First-principles data

| Compound | Symmetry | Method | Remark | net magnetic moment μ [Bohr magnetons per atom] |
|---|---|---|---|---|
| lithium orthovanadate | Pmn2₁, #31 | r2SCAN | - | 0.00 |
| GaFeMgO₄ | Imma, #74 | r2SCAN | - | 0.00 |
| Nb₅ZrC₅ | C2/m, #12 | r2SCAN | - | 0.00 |
| SnLa₃ | Pm-3m, #221 | r2SCAN | the magnetic order is undecided | 0.20 |